Simulation summary

r²SCAN gives amorphous La0.8Al0.2O1.5 deposited on 4H-SiC (remark: a learned potential made the glass) a gate dielectric density of 5.61 g/cm³ and an optical dielectric constant of the insulator of 3.91.
r²SCAN gives amorphous Hf0.6Ti0.4O2 deposited on 4H-SiC (remark: a learned potential made the glass) a gate dielectric density of 6.73 g/cm³ and an optical dielectric constant of the insulator of 4.37.
r²SCAN predicts that amorphous Al2Be2O5 deposited on GaN (remark: a learned potential made the glass) has a gate dielectric density of 2.59 g/cm³ and an optical dielectric constant of the insulator of 2.56.
r²SCAN predicts that amorphous Hf0.9Be0.1O1.9 on 4H-SiC (remark: a learned potential made the glass) has a gate dielectric density of 8.68 g/cm³ and an optical dielectric constant of the insulator of 4.07.
r²SCAN gives amorphous Ca0.9Al0.1O1.05 deposited on GaN (remark: a learned potential made the glass) a gate dielectric density of 2.82 g/cm³ and an optical dielectric constant of the insulator of 3.14.
r²SCAN predicts that amorphous Al0.8P0.2O1.7 deposited on GaN (remark: a learned potential made the glass) has a gate dielectric density of 2.44 g/cm³ and an optical dielectric constant of the insulator of 2.30.
r²SCAN gives amorphous Ti0.8Nb0.2O2.1 deposited on GaN (remark: a learned potential made the glass) a gate dielectric density of 3.52 g/cm³ and an optical dielectric constant of the insulator of 4.63.
r²SCAN gives amorphous BYO3 deposited on 4H-SiC (remark: a learned potential made the glass) a gate dielectric density of 3.87 g/cm³ and an optical dielectric constant of the insulator of 3.10.
r²SCAN predicts that amorphous Si0.6Zn0.4O1.6 on GaN (remark: a learned potential made the glass) has a gate dielectric density of 3.03 g/cm³ and an optical dielectric constant of the insulator of 2.44.
r²SCAN gives amorphous Al0.9Ho0.1O1.5 deposited on GaN (remark: a learned potential made the glass) a gate dielectric density of 3.61 g/cm³ and an optical dielectric constant of the insulator of 2.78.
r²SCAN predicts that amorphous La0.8B0.2O1.5 deposited on 4H-SiC (remark: a learned potential made the glass) has a gate dielectric density of 5.76 g/cm³ and an optical dielectric constant of the insulator of 3.98.
r²SCAN predicts that amorphous BaO deposited on 4H-SiC (remark: a learned potential made the glass) has a gate dielectric density of 5.06 g/cm³ and an optical dielectric constant of the insulator of 3.62.
r²SCAN gives amorphous CaHfO3 on GaN (remark: a learned potential made the glass) a gate dielectric density of 5.96 g/cm³ and an optical dielectric constant of the insulator of 3.48.
r²SCAN predicts that amorphous Zn0.6B0.4O1.2 on GaN (remark: a learned potential made the glass) has a gate dielectric density of 3.85 g/cm³ and an optical dielectric constant of the insulator of 2.88.
r²SCAN predicts that amorphous B0.8Sr0.2O1.4 deposited on 4H-SiC (remark: a learned potential made the glass) has a gate dielectric density of 2.36 g/cm³ and an optical dielectric constant of the insulator of 2.21.
r²SCAN gives amorphous Al0.9Ho0.1O0.91N0.39 on GaN (remark: a learned potential made the glass) a gate dielectric density of 3.69 g/cm³ and an optical dielectric constant of the insulator of 3.32.
r²SCAN predicts that amorphous Y0.6Al0.4O1.5 deposited on 4H-SiC (remark: a learned potential made the glass) has a gate dielectric density of 4.29 g/cm³ and an optical dielectric constant of the insulator of 3.35.
r²SCAN predicts that amorphous Nb0.6Ba0.4O1.9 on 4H-SiC (remark: a learned potential made the glass) has a gate dielectric density of 4.38 g/cm³ and an optical dielectric constant of the insulator of 3.40.
r²SCAN gives amorphous Al0.5Ge0.5O1.5N0.17 on GaN (remark: a learned potential made the glass) a gate dielectric density of 3.36 g/cm³ and an optical dielectric constant of the insulator of 2.73.
r²SCAN predicts that amorphous Mg2Ta2O7 deposited on 4H-SiC (remark: a learned potential made the glass) has a gate dielectric density of 5.99 g/cm³ and an optical dielectric constant of the insulator of 3.49.
r²SCAN gives amorphous Ta0.8Ti0.2O2.4 on 4H-SiC (remark: a learned potential made the glass) a gate dielectric density of 6.13 g/cm³ and an optical dielectric constant of the insulator of 3.99.
r²SCAN gives amorphous HfSiO4 deposited on GaN (remark: a learned potential made the glass) a gate dielectric density of 5.17 g/cm³ and an optical dielectric constant of the insulator of 2.93.
r²SCAN predicts that amorphous Ca0.5Ta0.5O1.5N0.17 on 4H-SiC (remark: a learned potential made the glass) has a gate dielectric density of 5.54 g/cm³ and an optical dielectric constant of the insulator of 3.56.
r²SCAN predicts that amorphous Mg0.9Zr0.1O1.1 deposited on 4H-SiC (remark: a learned potential made the glass) has a gate dielectric density of 3.23 g/cm³ and an optical dielectric constant of the insulator of 3.06.
r²SCAN predicts that amorphous Hf0.6Y0.4O1.8 deposited on GaN (remark: a learned potential made the glass) has a gate dielectric density of 7.38 g/cm³ and an optical dielectric constant of the insulator of 3.93.
r²SCAN gives amorphous Al0.5B0.5O0.91N0.39 deposited on GaN (remark: a learned potential made the glass) a gate dielectric density of 2.32 g/cm³ and an optical dielectric constant of the insulator of 2.66.
r²SCAN predicts that amorphous Y0.8Al0.2O1.5 deposited on GaN (remark: a learned potential made the glass) has a gate dielectric density of 4.63 g/cm³ and an optical dielectric constant of the insulator of 3.57.
r²SCAN gives amorphous Ti0.8Ga0.2O1.9 deposited on 4H-SiC (remark: a learned potential made the glass) a gate dielectric density of 3.48 g/cm³ and an optical dielectric constant of the insulator of 4.27.
r²SCAN gives amorphous Zr0.6La0.4O1.8 deposited on 4H-SiC (remark: a learned potential made the glass) a gate dielectric density of 5.69 g/cm³ and an optical dielectric constant of the insulator of 4.39.
r²SCAN gives amorphous Zr0.6Si0.4O2 on GaN (remark: a learned potential made the glass) a gate dielectric density of 3.83 g/cm³ and an optical dielectric constant of the insulator of 3.32.
r²SCAN predicts that amorphous Hf0.8Al0.2O1.16N0.5 deposited on GaN (remark: a learned potential made the glass) has a gate dielectric density of 8.58 g/cm³ and an optical dielectric constant of the insulator of 4.80.
r²SCAN gives amorphous Y0.6Ge0.4O1.7 deposited on 4H-SiC (remark: a learned potential made the glass) a gate dielectric density of 4.71 g/cm³ and an optical dielectric constant of the insulator of 3.37.